First-principles data

Task: estimate the HSE06 result for hexagonal InNiNb$_{4}$C$_{2}$ in P-6m2, #187.
Answer: N(E) within ~0.4 eV of E$_{F}$ 0.361 states/eV per atom

Q: What does OFR2 give for Te substituting for P (6-fold site) in In2PSb in P-1 (1 in 9) (remark: doubtful: it includes the strain energy of another functional's geometry)?
A: The substitution energy E$_{sub}$ is -0.4 eV.

Task: estimate the LDA result for a (0 0 1)-oriented surface of monoclinic SrGeSe$_{3}$ in C2/m, #12 (thickness t = 9.4 Å).
Answer: ionisation energy 5.1 eV

Q: What does SevenNet-0 (machine-learned potential) give for Cd4Al3GaBi4Te4 in R3m?
A: The V/N is 35 Å³/atom.

Q: What does HSE06 give for a (11-20)-oriented surface of trigonal ZnHg$_{2}$CdS$_{4}$ in P3m1, #156 (thickness t = 10.1 Å)?
A: The average nearest-neighbor distance ⟨d$_{NN}$⟩ is 2.431 angstrom, the vertical distance between the film's topmost and bottommost nuclei is 8.748 angstrom and the minimum interatomic distance is 2.271 angstrom.

Q: What does HSEsol give for monoclinic AgLa$_{3}$O$_{6}$ in P2/m, #10?
A: The theoretical direct band gap is 2.655 eV and the direction-averaged hole mass m$_{h}$ (harmonic mean) is 2.636 mₑ.

Task: estimate the PBEsol result for a (1 1 0)-oriented surface of tetragonal Al$_{4}$Co$_{3}$Mn in P4/mmm, #123 (thickness t = 4.0 Å).
Answer: N(E) within ~0.2 eV of E$_{F}$ 1.186 states/eV per atom and largest atomic spin magnetic moment 2.954 Bohr magnetons

Q: What does PET-OMat-S (machine-learned potential) give for orthorhombic TlVNb$_{4}$ in Amm2, #38?
A: The Voigt–Reuss–Hill shear modulus is 45.47 GPa, the polycrystalline Young's modulus (Hill) is 124.1 GPa, the highest phonon frequency at q = 0 for the cell used in the calculation is 243.9 cm^-1, the ΔH$_{mix}$ relative to V$_{5}$Tl (Cmmm) and Nb$_{5}$Tl (Cmmm) is 39.05 meV atom⁻¹, the Voigt-Reuss-Hill Poisson ratio ν$_{VRH}$ is 0.364 and the polycrystalline longitudinal elastic wave velocity v$_{l}$ is 4.732 km/s.